RuAl (space group Pm-3m), Hf on Ru's site, rich limits set by the pure elements or spontaneous vacancies, ignoring other compounds / RPBE on r2SCAN geometries (remark: not checked against measurements) / Hf impurity formation energy in the Ru-rich limit, referenced to bulk Hf 0.33 eV / Hf impurity formation energy in the Al-rich limit, referenced to bulk Hf -0.94 eV